Computed values

| crystal | space group | case | theory | remark | result |
|---|---|---|---|---|---|
| Ir2Si | Pnma, no. 62 | (100)-oriented surface, 10.5 Å thick layer | DFT-HSE06 | doubtful: it includes the strain energy of another functional's geometry | specific surface energy 2.8 J/m² |
| Ca3SbBr3 | Pm-3m, no. 221 | substitutional Si impurity at the Sb site (Si_Sb), 1 in every 4 substituted | AM05 | doubtful: the moment doesn't fit the electron count, so bands are partly filled on this k-mesh | total magnetic moment per cell 0.778 μ_B; highest spin magnetic moment among all atomic sites 0.325 μ_B |
| Pt5Ge | C2/m, no. 12 | (110)-oriented surface, 13.4 Å thick layer | DFT-r2SCAN | - | average DOS within approximately ±0.2 eV of the Fermi level 0.807 states/eV per atom |
| LaAuGe | P-6m2, no. 187 | (11-20)-oriented surface, 11.0 Å thick layer | r2SCAN+SOC | - | average DOS within approximately ±0.2 eV of the Fermi level 0.547 states/eV per atom |